Computed values

monoclinic Hf1 Mo2 Si4 Ti1(100) surface (C2/m), 18.8-Å-thick slab by DFT-r2SCAN → WF 3.90 eV